crystal; system; method; remark; thermodynamic energy threshold E_thr at 0 K [eV]
fragmentation of an isolated Mo(CO)₂(NO) molecule into Mo(CO)(NO)⁻ and CO upon electron attachment; -; PBE0-D3(BJ)//ωB97X-D3(BJ); not checked against measurements; 0.61
ion-pair production in the gas phase (e + LaCl₃(PH₃) → PH₃⁺ + LaCl₃⁻ + e); -; r2SCAN-D4//ωB97X-D3(BJ); not checked against measurements; 8.83
electron-impact fragmentation of MoO₂(OH) gas into the cation MoO(OH)⁺ and the atomic anion O⁻; -; CCSD(T)//ωB97X-D3(BJ); "not checked against measurements; some of this molecule's thresholds have a large triples correction"; 12.99
gas-phase dissociative electron attachment e⁻ + Ge(vinyl) → Ge + C2H3⁻; -; CCSD(T)//ωB97X-D3(BJ); "not checked against measurements; an atom's spin-orbit lowering may be too small"; 2.32
the gas-phase dissociative ionization e⁻ + LuCl3 → LuCl2 + Cl⁺ + 2 e⁻; -; B2GP-PLYP-D3(BJ)//ωB97X-D3(BJ); not checked against measurements; 18.01
gas-phase dissociative ionization e⁻ + Al(allyl)2 → Al(allyl) + allyl⁺ + 2 e⁻; -; B2GP-PLYP-D3(BJ)//ωB97X-D3(BJ); not checked against measurements; 9.14
dissociative electron attachment to gas-phase SnCl₃Br yielding SnCl₃⁻ + Br; -; PBE0-D3(BJ)//ωB97X-D3(BJ); not checked against measurements; -1.01
gas-phase electron-impact dissociative ionization ScCl₂Br + e⁻ → Cl⁺ + ScClBr + 2e⁻; -; ωB97M-V//ωB97X-D3(BJ); not checked against measurements; 18.03
gas-phase dissociative ionization e⁻ + GeMe3(NC4H8) → GeMe2(NC4H8)⁺ + CH3 + 2 e⁻; ligand: pyrrolidino; PBE0-D3(BJ)//ωB97X-D3(BJ); not checked against measurements; 8.76
gas-phase ion-pair formation e⁻ + PCl2(NHMe) → PCl(NHMe)⁺ + Cl⁻ + e⁻; -; ωB97M-V//ωB97X-D3(BJ); not checked against measurements; 6.78
Cl⁻ production by DEA to gas-phase HfClBr₂ with HfBr₂ as the neutral fragment; -; PBE0-D3(BJ)//ωB97X-D3(BJ); not checked against measurements; 1.71
gas-phase dissociative electron attachment e⁻ + Ni(CO)3(py) → Ni(CO)2(py)⁻ + CO; py: pyridine; B2GP-PLYP-D3(BJ)//ωB97X-D3(BJ); not checked against measurements; 0.96